{"formula": "ZnAu₂Ca₂", "case": "(100) slab, slab thickness of about 11 Å, indexed in the ordered cell, Ca atoms nearest the surface replaced with Ba", "xc": "PBEsol", "work function [eV]": 2.31}
{"formula": "ZnLa₂Ca", "sg": "Immm, No. 71", "xc": "r²SCAN+SOC", "formation energy [eV per atom]": -0.11}
{"formula": "Sc₄Y", "sg": "I4/m, No. 87", "xc": "r2SCAN", "density of states within about 0.2 eV of the Fermi level [states/eV per atom]": 1.862}
{"formula": "Ir₃Mn", "sg": "P6̄m2, No. 187", "case": "(112̄0)-oriented surface, 8.0 Å thick", "xc": "MS1", "remark": "doubtful: it includes the strain energy of another functional's geometry", "surface energy [J/m²]": 3.00}